Simulation summary

At the DFT-r2SCAN level, VW2 in I4/mmm (+4.5% shear strain between [001] and [110]) shows an average nearest-neighbor distance of 2.617 angstrom, a minimum first-shell coordination distance d_min of V of 2.617 angstrom and a d_max from V to its first coordination shell of 2.735 angstrom.
According to r2SCAN+D3(BJ), ordered Mg0.8Zn0.2S in I4/m has an electron band mass of 0.43 mₑ.
According to DFT-PBEsol, ordered Mg0.75Hg0.25Te in P-43m (at 2 GPa) has a minimum optical phonon frequency ω_min at the Γ point (imaginary modes negative) of 21.29 1/cm, an average lattice thermal conductivity at 300 K of 1.338 W/(m K) and an average lattice thermal conductivity of the isotopically pure crystal at 300 K of 1.350 W/(m K).
At the DFT-r2SCAN level, HfGe in Fm-3m shows an electronic DOS in a window of about ±0.2 eV centered on the Fermi energy of 0.218 states/eV per atom, a ⟨vF⟩ of 5.773 10⁵ m/s, a directionally averaged bare plasma frequency of 3.274 eV and a product of resistivity and electron mean free path, averaged over directions of 29.21 10⁻¹⁶ Ω m².
According to DFT-PBEsol, Ti6FeRuRh4 in I4/mmm has a K0 of 212 GPa.
At the MACE-MPA-0 (machine-learned potential) level, KBi2NbO6 in C2/m (remark: without LO-TO splitting) shows a highest Γ-point phonon frequency of 802 1/cm.
At the DFT-PBEsol level, Hf2ZrCN2 in P3m1 (-1.5% uniaxial strain along [11-20]) (remark: without LO-TO splitting) shows a highest Γ-point phonon frequency of 614 1/cm.
According to r2SCAN-L, VPd2Zn in P4/mmm has an average volume per atom of 14 Å3/atom.